{"formula": "H2 adsorbed on non-crystalline SiO2 after drying, with strained, exposed Si atoms and 1.4 free OH per square nanometre", "case": "undissociated, 0.69 molecules/nm²", "xc": "RPBE-D3//r²SCAN+rVV10", "remark": "the same calculation in r2SCAN+rVV10 missed its lab check; one small patch, and a learned potential made the glass; the surface is metastable, as it has a lower form", "adsorption energy (negative if bound) [eV]": -0.10}
{"formula": "CH3C(NH)NH2/Co(0001)", "xc": "optB88-vdW//rev-vdW-DF2", "remark": "the same calculation in rev-vdW-DF2 missed its lab check on binding energies", "Gibbs adsorption energy within the harmonic approximation at 200 °C and 10 Pa [eV]": -0.03, "Gibbs adsorption energy within the harmonic approximation at 300 °C and 10 Pa [eV]": 0.27, "Gibbs adsorption energy within the harmonic approximation at 400 °C and 10 Pa [eV]": 0.56}
{"formula": "InAs", "case": "Hf-on-In substitution, N_defect = 1e20 cm^-3, charge state +1, free-carrier scattering omitted", "xc": "r²SCAN + T-matrix and Boltzmann transport", "remark": "this method missed its lab check on dopants that give free carriers; the host's gap nearly or wholly closes in this functional", "lattice thermal conductivity κL at 300 K in the mass-only approximation for defect scattering [W m-1 K-1]": 19.3}
{"formula": "non-crystalline InGaZnO4 formed by cooling at 270 kelvin per picosecond", "case": "H atom (neighbours Ga at 1.67 Å (which has 4 O), In at 2.34 Å (5 O); nearest O at 2.46 and 2.48 Å) at interstitial H (charge -1; as H on metal; nearest metals Ga at 1.7 Å, In at 2.3 Å, Ga at 2.5 Å, Ga at 2.6 Å and Zn at 3.1 Å)", "xc": "HSE06 on r²SCAN geometries", "remark": "such values missed their lab check, which had only other elements; a learned potential made the glass; usually not the lowest form at this charge", "electric quadrupole coupling constant C_Q of the ²H nucleus [MHz]": 0.061, "ηQ": 0.18}
{"formula": "an isolated pair of neutral Ta and W atoms", "case": "lowest electronic state found, relative to the separate atoms", "xc": "scalar-relativistic PBE0", "remark": "not checked against measurements", "energy relative to the separated atoms at R = 1 Å [eV]": 258.2}
{"formula": "In-Zn-O in the amorphous phase (In:Zn at. ratio 1:1)", "case": "O atom (bonded to 4 In; 3.95 Å from the defect) at interstitial H (charge -1; as a hydroxyl; nearest metals In at 2.6 Å, In at 2.6 Å, Zn at 2.7 Å, In at 2.7 Å and Zn at 2.7 Å)", "xc": "DFT-r2SCAN", "remark": "such values missed their lab check; a learned potential made the glass; the structure isn't a minimum in HSE06; it may ionize in a larger cell; metals trap two of the electrons, and in HSE06 such forms are almost never as stable as charge +1; includes a lasting rearrangement of the glass", "oxygen-17 quadrupolar coupling C_Q [MHz]": 3.33, "ηQ": 0.51}
{"formula": "beta-Ga2O3", "sg": "C2/m", "case": "N on O's site next to a vacancy of O, charge -1, on the O site with 3 Ga at 1.84 to 1.94 Å and the O site with 4 Ga at 1.87 to 2.07 Å, atom: N with 4 Ga at 1.86 to 1.98 Å, part of the defect", "xc": "DFT-r2SCAN", "ground-state Bader charge of N [e]": -1.57}
{"formula": "Al substituting for Sc at the coincidence interface of Al3Sc(111) with two sheets of graphene", "case": "1 antisite per 0.87 nm² of interface, 3:16 coincidence of surface cells, twist angle 30°, in-plane strains of 1.8% and 1.8% in graphene", "xc": "RPBE+D4", "remark": "not checked against measurements; an idealized interface, with no sites tried inside the graphene", "E_seg at the most stable segregation site, relative to a substitutional site in bulk Al3Sc (negative if bound) [eV]": -0.70}
{"formula": "sinoite (Si2N2O)", "case": "O-on-N antisite adjacent to a Si-site vacancy, charge -2, spin 1/2, about C1 symmetry, nucleus: N with 2 Si at 1.63 to 1.64 Å, 2.93 Å from the atom with the most spin", "xc": "r²SCAN on HSE06 geometries", "remark": "in a test radical the isotropic part was over 25% off the all-electron value", "¹⁴N Fermi contact hyperfine constant [MHz]": 22.5, "¹⁴N dipolar HFCC A_dip (A∥ = A_iso + 2A_dip) [MHz]": 3.30}
{"formula": "HI on Si-terminated RhSi(011) (MnP prototype, axes b < a < c)", "xc": "optB88-vdW//rev-vdW-DF2", "remark": "the same calculation in rev-vdW-DF2 missed its lab check; some starts fell apart, so it may be short-lived", "adsorption energy E_ads (negative = bound) [eV]": -0.50}
{"formula": "HfO2 with the monoclinic P21/c crystal structure", "case": "epitaxially strained to the (011) plane of the polar phase at +3% biaxial strain, in its own lowest-energy orientation", "xc": "r²SCAN+rVV10", "lattice angle β [deg]": 95.1, "crystal volume per cation-sublattice site [Å3]": 33.07, "in-plane film stress, averaged over the two in-plane directions (tensile > 0) [GPa]": -0.5}
{"formula": "decomposition of chemisorbed or physisorbed Ti(NH)Br4 to surface-bound Ti(NH)Br3 and Br on N/Ti-terminated TiN(100)", "xc": "rev-vdW-DF2", "length of the breaking Ti-Br bond in the transition state [Å]": 3.97, "imaginary frequency of the transition state (magnitude, rigid slab) [cm^-1]": 10, "net adsorbate charge at the transition state from Bader analysis [e]": -1.36, "zero-point vibrational energy correction to the forward reaction barrier [eV]": 0.00}
{"formula": "TiC", "sg": "Fm-3m", "case": "randomly placed C vacancies, 2.9 per 100 lattice sites, or 6% of the C sites", "xc": "DFT-PBEsol", "mass density [g/cm³]": 4.95, "(V − V_perfect)/V_perfect at equal number of lattice sites (uncertainty ≥ 0.5 pp) [%]": 0.2}
{"formula": "aqueous half-reaction [V(OH)(H2O)5]²⁺ + e⁻ ⇌ [V(OH)(H2O)5]⁺", "xc": "ωB97M-V/SMD//B3LYP-D4 with no outer waters and a literature proton hydration energy", "remark": "this method missed its lab check; the method's mean absolute error on like measurements is 0.49 V", "standard electrode potential vs SHE [V]": -0.30}
{"formula": "aqueous Y-O scission with HF2⁻ as the etching species (Y(OH)F(H2O)-OY(OH)2(H2O) cluster for Y2O3)", "case": "pathway other than the lowest located, new ligand first coordinates at the metal center, 3 additional waters treated explicitly, 1 molar etchant", "xc": "ωB97M-V/SMD//B3LYP-D4", "remark": "this method missed its lab check; the metal has fewer neighbors than in many solids, so may react far more easily than its film; the metal may hold too few waters; ωB97M-V's barriers on metals are below measured ones; forms with a further bridge, which can be much lower, were left out", "overall free-energy barrier ΔG‡ (25 °C, largest climb from the reactants or any earlier minimum) [kJ/mol]": 50.3}
{"formula": "Ni substituting for one Nb atom at a depth of 0.7 Å in Si-terminated NbSi2(10-12)", "xc": "RPBE on rescaled rev-vdW-DF2 geometries", "remark": "the same calculation in rev-vdW-DF2 missed its lab check on pure metals", "substitutional formation energy referenced to ferromagnetic solid Ni and to solid Nb [eV]": 0.75, "segregation energy relative to the equivalent site 4.1 Å below the surface (negative if this site is favored) [eV]": -1.52}